At the PBEsol level, a supported Pd_5 cluster on θ-TaN(0001) terminated by a complete NH layer at the next N positions (most stable isomer lying flat on the surface) (remark: a lower flat form between the capping groups may have been missed; an idealized termination) shows a shortest Pd-Pd distance within the cluster of 2.53 Å, a shortest distance to a surface H atom of 1.93 Å, a net Bader charge on the cluster of -0.44 e, a net Hirshfeld spin moment on the cluster of 1.1 μB and an adhesion energy against the free cluster frozen in this shape (positive if bound) of 1.69 eV.